Calculated properties

With Boltzmann equation in r²SCAN, we obtain for CaAl9Bi2Sb7Te in R3m a share of the lattice thermal conductivity that is tunnelling between modes at 300 K by the Boltzmann equation in r2SCAN of 2.33 %, a mean width of the phonons, as a share of their frequency, in r2SCAN at 300 K of 0.4 % and a mean lattice thermal conductivity at 300 K by the Boltzmann equation in r2SCAN of 13.34 W/(m K).
Calculations on hexagonal vanadium(II) selenide (VSe) in P6₃/mmc, no. 194 with Boltzmann equation in r²SCAN yield a share of the lattice thermal conductivity that is tunnelling between modes at 300 K by the Boltzmann equation in r2SCAN of 0.88 % and a mean width of the phonons, as a share of their frequency, at 300 K by the Boltzmann equation in r2SCAN of 0.63 %.
Calculations on tetragonal ZnAlBS₄ in I4̄, no. 82 with Boltzmann equation in r²SCAN yield a share of the lattice thermal conductivity that is tunnelling between modes at 300 K by the Boltzmann equation in r2SCAN of 0.63 %, a ratio of the best direction's lattice thermal conductivity to the worst's at 300 K by the Boltzmann equation in r2SCAN of 1.23, a lattice thermal conductivity in its worst direction at 300 K by the Boltzmann equation in r2SCAN of 13.29 W/(m K), a mean width of the phonons, as a share of their frequency, at 300 K by the Boltzmann equation in r2SCAN of 1.03 %, a mean lattice thermal conductivity at 300 K by the Boltzmann equation in r2SCAN of 14.32 W/(m K) and a mean lattice thermal conductivity in r2SCAN at 300 K in grains of 20 nm of 2.5 W/(m K).
With Boltzmann equation in r²SCAN+rVV10, we obtain for monoclinic tetraphosphorus hexasulfide (P₄S₆) in P2₁/c, no. 14 a share of the lattice thermal conductivity that is tunnelling between modes at 300 K by the Boltzmann equation in r2SCAN of 17.00 %, a ratio of the lattice thermal conductivity in r2SCAN with dispersion forces at 300 K in the best direction to that in the worst of 1.3, a lattice thermal conductivity in its worst direction at 300 K by the Boltzmann equation in r2SCAN of 0.48 W/(m K), a mean width of the phonons, as a share of their frequency, in r2SCAN with dispersion forces at 300 K of 1.8 % and a mean lattice thermal conductivity at 300 K by the Boltzmann equation in r2SCAN of 0.57 W/(m K).
Calculations on tetragonal MgZnO₂ in I4₁/amd, no. 141 with Boltzmann equation in r²SCAN yield a share of the lattice thermal conductivity that is tunnelling between modes at 300 K by the Boltzmann equation in r2SCAN of 4.34 %, a ratio of the best direction's lattice thermal conductivity to the worst's at 300 K by the Boltzmann equation in r2SCAN of 1.06, a lattice thermal conductivity in its worst direction at 300 K by the Boltzmann equation in r2SCAN of 14.20 W/(m K), a mean width of the phonons, as a share of their frequency, at 300 K by the Boltzmann equation in r2SCAN of 2.71 %, a mean lattice thermal conductivity at 300 K by the Boltzmann equation in r2SCAN of 14.72 W/(m K) and a mean lattice thermal conductivity in r2SCAN at 300 K in grains of 20 nm of 3.8 W/(m K).
Calculations on monoclinic CsSbTe₄ in P2₁/c, no. 14 with Boltzmann equation in r²SCAN+rVV10 yield a share of the lattice thermal conductivity that is tunnelling between modes at 300 K by the Boltzmann equation in r2SCAN of 55.51 %, a ratio of the best direction's lattice thermal conductivity to the worst's at 300 K by the Boltzmann equation in r2SCAN of 1.48, a lattice thermal conductivity in its worst direction at 300 K by the Boltzmann equation in r2SCAN of 0.19 W/(m K), a mean width of the phonons, as a share of their frequency, at 300 K by the Boltzmann equation in r2SCAN of 7.56 % and a mean lattice thermal conductivity in r2SCAN with dispersion forces at 300 K of 0.23 W/(m K).
Calculations on ZrWRe2N6 in R3 with Boltzmann equation in r²SCAN yield a share of the lattice thermal conductivity that is tunnelling between modes at 300 K by the Boltzmann equation in r2SCAN of 14.53 % and a mean width of the phonons, as a share of their frequency, at 300 K by the Boltzmann equation in r2SCAN of 3.62 %.
Calculations on orthorhombic Sc₂TeS₂ in Immm, no. 71 with Boltzmann equation in r²SCAN+rVV10 yield a share of the lattice thermal conductivity that is tunnelling between modes at 300 K by the Boltzmann equation in r2SCAN of 2.50 %, a ratio of the best direction's lattice thermal conductivity to the worst's at 300 K by the Boltzmann equation in r2SCAN of 1.76, a lattice thermal conductivity in its worst direction at 300 K by the Boltzmann equation in r2SCAN of 4.46 W/(m K), a mean width of the phonons, as a share of their frequency, at 300 K by the Boltzmann equation in r2SCAN of 3.42 %, a mean lattice thermal conductivity at 300 K by the Boltzmann equation in r2SCAN of 6.28 W/(m K) and a mean lattice thermal conductivity in r2SCAN with dispersion forces at 300 K in grains of 20 nm of 2.8 W/(m K).